First-principles data

cyclo[CH(SiI3)CHCHCHCH]* on Si-terminated IrSi(011) (lattice axes b < a < c) was studied in rev-vdW-DF2, where its shortest bond from adsorbate C to surface Si equals 1.92 Å, its shortest bond from adsorbate C to surface Ir equals 2.36 Å, its longest I-Si bond length within the adsorbate equals 2.47 Å, its Si-C bond length within the adsorbate equals 1.88 Å and its longest C-C bond length within the adsorbate equals 1.56 Å.